DFT results

Crystal  Case  Method  Remark  Result
diamond cubic silicon  Ga–Zn complex (Ga_Si–Zn_Si), charge 0, spin 1/2, about Cs symmetry, nucleus: Si with 1 Zn at 2.32 Å and 3 Si at 2.33 to 2.36 Å, 4.06 Å from the atom with the most spin  HSE06  probably depends on the cell's size  ∫(ρ↑ − ρ↓) dV over the atom's Voronoi cell 0.001 electrons; l = 0 projected spin population in the atom's PAW sphere -0.002 electrons; d-orbital spin population in the atom's PAW sphere 0.002 electrons
β-silicon nitride  C–P complex (C_N–P_Si), charge -1, spin 1/2, on the N site with 3 Si at a mean 1.74 Å, about Cs symmetry, nucleus: Si with 4 N at 1.71 to 1.74 Å, 5.87 Å from the atom with the most spin, mean of 2 alike  HSE06  this charge is never the stable one  ∫(ρ↑ − ρ↓) dV over the atom's Voronoi cell 0.006 electrons; l = 0 projected spin population in the atom's PAW sphere 0.002 electrons; local p-channel spin population (PAW-sphere projection) 0.002 electrons; d-orbital spin population in the atom's PAW sphere 0.001 electrons